| crystal | space group | system | method | result |
|---|---|---|---|---|
| BaFeO4 (barium ferrate) | I41/a, tetragonal | (121) slab | r2SCAN meta-GGA | surface energy 0.84 J/m² |
| Ti3Si | P42/n, tetragonal | (210) slab | DFT (PBEsol) | surface energy 2.28 J/m² |
| Mg3In2Se6 | R3, rhombohedral | - | AMSET without the carriers' screening of phonons (r2SCAN's bands fitted to HSE06's, with spin-orbit coupling) | POP share of the total electron scattering rate at 600 K (pure crystal) 98 %; AMSET peak σS² along the most favourable axis divided by σS² along the least favourable axis at equal n-type doping and 600 K 1.3; maximum n-type power factor along the best axis at 600 K (AMSET) 3.3 μW/(cm K²); electrical conductivity at an electron concentration of 10¹⁹ cm⁻³ and 600 K (AMSET) 71 S/cm; electron drift mobility μ computed using AMSET at a carrier density of 10¹⁹ cm⁻³ and 600 K 44 cm2/V·s |
| PbZrO4 | P2/c | temperature: 300 | Boltzmann equation in r2SCAN | average κL at 300 K (BTE, r2SCAN) 8.89 W m-1 K-1; lattice thermal conductivity along the least conductive direction at 300 K (BTE, r2SCAN) 6.84 W m-1 K-1; lattice thermal conductivity anisotropy ratio κ_max/κ_min at 300 K (BTE, r2SCAN) 1.52; mean phonon Γ/ω at 300 K (r2SCAN BTE) 1.75 %; wave-like tunneling fraction of the lattice thermal conductivity at 300 K from the Boltzmann transport equation with r2SCAN 4.14 % |
| Chevrel-phase Mo3Te4 | - | - | r2SCAN meta-GGA | magnetic moment 0.00 μB per atom |
| Al2Sn2O7 | C2/c, monoclinic | - | r2SCAN+rVV10 | mass density 4.77 g/cm³; E_hull (compound itself excluded from the hull) 182 meV atom⁻¹; atomisation energy per atom 5.54 eV atom⁻¹ |
| BaIrIn4 | Pmma, orthorhombic | - | r2SCAN meta-GGA | G-modulus 32 GPa; Young's modulus E 80 GPa |
| Rb2AgNbSe4 | Fddd, orthorhombic | - | r2SCAN, without spin-orbit coupling, averaged at 300 K, over all directions | average hole effective mass 1.55 mₑ |